{"compound": "V_As with H added near the fully strained In₀.₅Ga₀.₅As/InP(001) interface", "system": "at a depth of 0.8 Å in the In₀.₅Ga₀.₅As from interface 1", "method": "r²SCAN", "remark": "one site in one model; shallow levels aren't counted", "thermodynamically stable charge state for all Fermi levels in the In₀.₅Ga₀.₅As gap [e]": 0.00}
{"compound": "As-on-Al substitution close to the Al₂O₃/In₀.₅Ga₀.₅As(001) interface, In₀.₅Ga₀.₅As cation-terminated", "system": "1.5 Å into the amorphous Al2O3 from interface 1, the upper cation-terminated (001) face of In0.5Ga0.5As against Al2O3, at a site bonded to 4 O", "method": "HISS", "remark": "one site in one model; shallow levels aren't counted", "thermodynamically stable charge state for all Fermi levels in the In₀.₅Ga₀.₅As gap [e]": 0.00}